We ran RPBE//r2SCAN+rVV10 on the removal of one surface atom as H2O(g) on HCl-treated TiO2 anatase (001) (bare before treatment, 10.9 HCl/nm² adsorbed) (simulation cell with a 1.28 nm² cross-section parallel to the surface) (remark: not checked against measurements; a rebuilt layer, which a real surface needn't reach; an upper bound; may include the layer's own relaxation; the starting surface has a lower form) and found that its lowest removal energy found among the sites, with any ligands supplied by the surface is 0.12 eV. We ran ωB97M-V//ωB97X-D3(BJ) on the reactant complex of the gas-phase ligand exchange Cu(P(CH3)3)(acac) + BH3 → CuH(P(CH3)3) + BH2OC(CH3)(CHC(CH3)(O)) (singlet; acac: acetylacetonate) (remark: not checked against measurements) and found that its enthalpy at 298 K with respect to the infinitely separated reactants is -116.5 kJ mol⁻¹. When an H interstitial near where Al2SiO5 meets the (0001) face of GaN (N-face (000-1) GaN against a-Al2SiO5, interface 2, 2.8 Å into the amorphous side, neighbours 1 O (charge +1) or 1 Al (charge -1)) is calculated with DFT-HSE06 (remark: one site in one model; one charge is only metastable; this method missed its lab check; includes rebonding), the configuration-coordinate difference ΔQ between the +1 and 0 charge states is 13.9 amu^½ Å. We ran DD-PBE0 on HSE06 geometries on Nb on Hf's site next to Si on Hf's site in monoclinic HfO2 (P21/c) (charge -2, spin 1/2, about C1 symmetry, nucleus: Si with 3 O at 1.65 to 1.70 Å, part of the defect, 3.71 Å from the atom with the most spin) (remark: may be spin-contaminated; the isotropic part lacks core polarization) and found that its ²⁹Si a_iso is 1665 MHz and its ²⁹Si anisotropic hyperfine parameter b (with A∥ = a + 2b) is 59.9 MHz. When layered hexagonal (held flat) AlN with Mg on 12.5% of the cation sites and Hf on 12.5% of the cation sites, with the dopants confined to every second basal plane (fully relaxed Al36Mg6Hf6N48 supercell) is calculated with DFT-PBEsol (remark: not checked against measurements), the energy relative to the wurtzite phase is 107.2 meV per formula unit. We ran r2SCAN+rVV10 on the band of the Si-O stretch of OH bonded to Si (mixed with the motion of the slab's own bonds; the lower in wavenumber of 2 such; one mode per cell) at the reacting site after the step O-SiMe3* + HfCl4 → O-HfCl3* + SiMe3Cl (earlier: SiMe3(NMe2) binds at O-H and loses NMe2 as HNMe2) on SiO2(101) (α-cristobalite, 4.9 single silanols/nm²) (cell covering 1.6 square nanometres) (remark: not checked against measurements; the product may have lower forms) and found that its infrared intensity per cell for polarization perpendicular to the surface is 36 km/mol. When wurtzite-structure GaN containing 16.7 at.% magnesium and 16.7 at.% titanium relative to total cations ((0001) film, +2% biaxial strain, one Ga32Mg8Ti8N48 SQS) is calculated with DFT (LDA) (remark: not checked against measurements), the clamped static relative permittivity perpendicular to the c axis is 11.71 and the ε∥(0) for E ∥ c at fixed strain is 13.86. We ran HSE06+D3(BJ) on an S vacancy with added Cl near the interface of amorphous Al2O3 on monolayer MoS2 (1.5 Å into the monolayer MoS2 from interface 1) (remark: one site in one model) and found that its net spin moment, q = 0 is 1 μ_B, its nearest-neighbour distance of the Cl atom (Cl–Mo), q = 0 is 2.470 Å, its IAO charge of the Cl atom, charge state 0 is -0.18 e and its maximum on-site spin moment from Hirshfeld partitioning, on Mo, charge state 0 is 0.71 μ_B.